Simulation summary

formula & symmetry & method & D(E) averaged from about 0.4 eV below to about 0.4 eV above E$_F$ [states/eV per atom] \\
\hline
ordered Bi$_4$Se$_{0.5}$S$_{2.5}$ & C2/m & rev-vdW-DF2 & 0.211 \\